Computed values

Co2MnGe (Cmcm, No. 63) was studied in r2SCAN meta-GGA, where its average volume per atom equals 11.6 Å3/atom.
Hf2ZrGe3 (Pnma, No. 62) was studied in r2SCAN meta-GGA, where its average volume per atom equals 18.4 Å3/atom.
Within r2SCAN meta-GGA, Ba2Ta7O9S (I4mm, No. 107) is found to have an average volume per atom of 14.7 Å3/atom.
Within r2SCAN meta-GGA, TaMnFeSi (F-43m) is found to have an average volume per atom of 12.2 Å3/atom.
Within r2SCAN meta-GGA, Ho14Si4As13 (P-3m1, No. 164) is found to have an average volume per atom of 23.3 Å3/atom.
Na3MnCr3S8 (R-3m, No. 166) was studied in r2SCAN meta-GGA, where its average volume per atom equals 18.7 Å3/atom.
schafarzikite-type MgSb2O4 was studied in r2SCAN meta-GGA, where its average volume per atom equals 15.4 Å3/atom.
Cs5YBi4Te10 (C2/m, No. 12) was studied in r2SCAN+rVV10, where its average volume per atom equals 40.2 Å3/atom.
NdHgAsO (P4/nmm, No. 129) was studied in r2SCAN meta-GGA, where its average volume per atom equals 20.3 Å3/atom.
Within HSE06 hybrid DFT, MgZnSnIrSbO8 (P2, No. 3) is found to have an average volume per atom of 11.9 Å3/atom.
Within r2SCAN meta-GGA, TlSrGe4N7 (P31c, No. 159) (non-spin-polarized) is found to have an average volume per atom of 13.1 Å3/atom.
Within DFT (PBEsol), Hf3Ge (I-4, No. 82) is found to have an average volume per atom of 19.8 Å3/atom.